DFT results

With DFT-r2SCAN, we obtain for one F atom captured by the Ir monovacancy in AlIr (Pm-3m) (nearest neighbors of F: 6 Al) (remark: the real crystal is probably full of vacancies, unlike this ideal one) a F vibrational energy ħω (lowest of three modes, frozen host lattice) of 21 meV, an intermediate ħω of the three localized F modes in a rigid host lattice of 27 meV and a ħω_max of the three F modes (fixed host) of 30 meV.
Calculations on one F atom captured by the N monovacancy in tungsten mononitride (Pm-3m) (F coordinated by 4 W and 8 N) with DFT-r2SCAN yield a F vibrational energy ħω (lowest of three modes, frozen host lattice) of 31 meV, an intermediate ħω of the three localized F modes in a rigid host lattice of 47 meV and a ħω_max of the three F modes (fixed host) of 47 meV.
With DFT-r2SCAN, we obtain for fluorine hopping between interstitial positions in dititanium nitride (P42/mnm) (at the highest-energy transition state for diffusion along [001], F coordinated by 4 Ti and 4 N) a lower local-mode energy ħω_⊥ of fluorine transverse to the path (frozen host) of 54 meV and a higher vibrational energy ħω of F perpendicular to the migration path (host atoms fixed) of 54 meV.
Calculations on one F atom captured by the Ni monovacancy in nickel monoaluminide (Pm-3m) (nearest neighbors of F: 2 Al) with DFT-r2SCAN yield a F vibrational energy ħω (lowest of three modes, frozen host lattice) of 19 meV, an intermediate ħω of the three localized F modes in a rigid host lattice of 30 meV and a ħω_max of the three F modes (fixed host) of 32 meV.
Calculations on fluorine at an interstitial site (F_i) in rhodium aluminide (Pm-3m) (most stable position, F coordination: 2 Al) with DFT-r2SCAN yield a F vibrational energy ħω (lowest of three modes, frozen host lattice) of 34 meV, an intermediate ħω of the three localized F modes in a rigid host lattice of 34 meV and a ħω_max of the three F modes (fixed host) of 67 meV.
With DFT-r2SCAN, we obtain for fluorine hopping between interstitial positions in aluminum (Fm-3m) (rate-limiting transition state for 3D diffusion, F adjacent to 2 Al) a lower local-mode energy ħω_⊥ of fluorine transverse to the path (frozen host) of 20 meV and a higher vibrational energy ħω of F perpendicular to the migration path (host atoms fixed) of 62 meV.
With DFT-r2SCAN, we obtain for F trapped at a vacancy of Al in OsAl (Pm-3m) (F next to 2 Al, one Os atom moved from its own site to a site of Al) a F vibrational energy ħω (lowest of three modes, frozen host lattice) of 9 meV, an intermediate ħω of the three localized F modes in a rigid host lattice of 26 meV and a ħω_max of the three F modes (fixed host) of 39 meV.
With DFT-r2SCAN, we obtain for fluorine at an interstitial site (F_i) in niobium trialuminide (I4/mmm) (lowest-energy site, F coordinated by 2 Al and 1 Nb) a F vibrational energy ħω (lowest of three modes, frozen host lattice) of 23 meV, an intermediate ħω of the three localized F modes in a rigid host lattice of 53 meV and a ħω_max of the three F modes (fixed host) of 61 meV.
With DFT-r2SCAN, we obtain for fluorine at an interstitial site (F_i) in titanium disilicide (Fddd) (most stable site without zero-point energy, F next to 1 Si and 2 Ti, host Si displaced off the lattice sites) a F vibrational energy ħω (lowest of three modes, frozen host lattice) of 31 meV, an intermediate ħω of the three localized F modes in a rigid host lattice of 37 meV and a ħω_max of the three F modes (fixed host) of 70 meV.